* bare α-quartz SiO2(0001) reconstructed into surface Si–O–Si bridges, etch step (*O)2SiF2 + HF(g) + H2O(g) → (*O)SiF3 + *OH + H2O(g) (HF breaking the Si-O back bond, with H2O as the proton's relay; once the site has reacted with 2 HF), cell area 1.44 nm²: transition-state theory on HSE06-D3(BJ)//r2SCAN+rVV10 (remark: r2SCAN+rVV10 missed its lab check on barriers; the products lie above the transition state) log10 of the rate constant of crossing the barrier in s⁻¹ (from the adsorbed state, 25 °C) 3.4, log10 of the rate constant of crossing the barrier in s⁻¹ (from the adsorbed state, 250 °C) 6.2, log10 of the rate constant of crossing the barrier in s⁻¹ (from the adsorbed state, 600 °C) 7.6
* •N≡Ga2Al dangling bond with an added H, near the interface of Si3N4 on polar-face Al0.25Ga0.75N, 1.1 Å from the Si3N4/N-face Al0.25Ga0.75N(000-1) interface (interface 2), on the Al0.25Ga0.75N side: HISS (remark: one site in one model; a lower structure may be missing; not checked against measurements) binding energy (positive if bound) relative to a free H atom (charge 0 before and after) 4.89 eV, binding energy (positive if bound) relative to a free H atom (Fermi level at the VBM of Al0.25Ga0.75N) 4.89 eV, binding energy (positive if bound) relative to a free H atom (Fermi level at mid-gap of Al0.25Ga0.75N) 4.64 eV, binding energy (positive if bound) relative to a free H atom (Fermi level at the CBM of Al0.25Ga0.75N) 2.34 eV
* the reaction Ir(acac)3* → Ir(acac)2* + acac* on Ir(211) precovered with 2.2 B per nm², 1.82 nm² cell, acac: acetylacetonate: harmonic transition-state theory on RPBE//rev-vdW-DF2 (remark: DFT didn't follow the whole path; may be too fast, as any rise to the separated fragments isn't counted) log10 of the forward rate constant in s⁻¹ (200 °C) 0.8, log10 of the forward rate constant in s⁻¹ (300 °C) 2.8, log10 of the forward rate constant in s⁻¹ (400 °C) 4.2, log10 of the reaction probability per collision from the gas (300 °C) -18.4
* interstitial O at the (11-21)[1-100] symmetric tilt grain boundary in hcp Ti, GB coverage: 1 O/(0.25 nm²), loading: tension along the GB normal, T: 0 K, lateral lattice: fixed, bicrystal: 36 sites, min. width: 5.1 Å, GB spacing: 13 Å: PBEsol (remark: not checked against measurements; a lower structure of the boundary may exist; the cell's two boundaries interact; the boundary hardly binds this guest, so it's unlikely to reach this coverage; a rearranged structure's, as its atoms slid first; usually a few % past an instability) ideal tensile strength (the highest normal stress) 18.3 GPa
* (0001) face of ruthenium with 25% of its hcp hollows filled by oxygen in a 2×2 superstructure, C atom (bonded to 3 H and Pt; C-Pt 2.12 Å) of intact adsorbed Pt(MeCp)Me3, adsorbate coverage of 0.99 per nm²: r2SCAN on r2SCAN+rVV10 geometries (remark: partly dissociated, with a bond stretched by over 18%) Bader charge of C (ground state) -0.17 e, Bader charge of C (with the core hole, counting its charge) -1.05 e, adsorbate's gain of Bader electrons with the core hole (which overstates the charge transfer) 0.89
* Ge(100)-(2×1):H,OH with one of each on every dimer and all OH along the same edge of the row, C atom (in C11H24HfN3; bonded to 3 H and N; one of 6 alike) of reacted HfCp(NMe2)3 (turned into C11H24HfN3 (with H from the slab, on O)), adsorbate coverage of 0.78 per nm²: r2SCAN+rVV10 (remark: other products may be lower) bond length C-H 1.10 Å, bond length C-N 1.46 Å, height above the adsorbate-free surface's top heavy atom 2.7 Å
* amorphous In-Zn-O with In:Zn = 1:1, O atom (bonded to 1 In and 2 Zn; to 2 In and 2 Zn without the defect; 2.78 Å from the defect) at interstitial H (charge -1; as a hydroxyl; nearest metals Zn at 2.5 Å, Zn at 2.5 Å, In at 2.6 Å, In at 2.9 Å and In at 3.1 Å): HSE06 on r2SCAN geometries (remark: such values missed their lab check; a learned potential made the glass; it may ionize in a larger cell; metals trap two of the electrons, and in HSE06 such forms are almost never as stable as charge +1; includes a lasting rearrangement of the glass) quadrupole coupling C_Q of ¹⁷O 3.92 MHz
* Si3Ge (P-4m2) with Mn on 6.25% of the Ge sites (7.5×10²⁰ cm⁻³), ordered alloy, periodic array of neutral dopants, at the undoped r2SCAN lattice, no spin-orbit coupling: TASK on r2SCAN geometries (remark: not checked against measurements; its carriers are neither clearly free nor bound; the valence band edge is ill-defined) shift on doping of the lowest level into which the valence band edge splits (majority spin) -0.517 eV, spectral weight of the lowest level into which the valence band edge splits (majority spin) 41 %, shift on doping of the second-lowest level into which the valence band edge splits (majority spin) 0.609 eV, spectral weight of the second-lowest level into which the valence band edge splits (majority spin) 56 %
* O dangling bond (backed by one Si) near the interface of SiO2 on 3C-SiC(001), 3.6 Å into the amorphous SiO2 from interface 1, Fermi level at the VBM of 3C-SiC, against H2 molecules: HSE06 (remark: one site in one model; its depth differs with its charge; not checked against measurements) formation energy from the H-passivated site (charge -1) 4.56 eV
* single Mo adatom on the Al(111) surface alloy with 25 at.% Ga in the outermost layer: PBEsol (remark: not checked against measurements; the adatom is metastable, as it's lower once it enters or rearranges the surface; functionals disagree on its spin; the added element's arrangement is assumed) hopping diffusion barrier in the easiest direction 0.442 eV, barrier for exchange with a surface atom 0.034 eV
* a-InGaZnO (In:Ga:Zn = 5:1:6), 90 O atoms, pristine, quenched model 5: r2SCAN with semicore states (remark: such values missed their lab check; a learned potential made the glass) mean size of the quadrupole coupling C_Q of ¹⁷O (over all) 3.05 MHz, mean size of the quadrupole coupling C_Q of ¹⁷O (over the 24 bonded to 3 metals) 4.44 MHz, mean size of the quadrupole coupling C_Q of ¹⁷O (over the 66 bonded to 4 metals) 2.55 MHz
* Ge4SeS3 (space group P-1), Ru on Ge's site, an ordered alloy, on the 2i site with 3 S neighbours at a mean 2.44 Å: DD-RSH-CAM distance from the Ru atom to its nearest neighbour, S (charge 0) 2.37 Å, displacement of the Ru atom from the lattice site (charge 0) 0.92 Å, distance from the Ru atom to its nearest neighbour, S (charge -1) 2.36 Å, displacement of the Ru atom from the lattice site (charge -1) 0.91 Å, distance from the Ru atom to its nearest neighbour, S (charge -2) 2.36 Å, displacement of the Ru atom from the lattice site (charge -2) 0.94 Å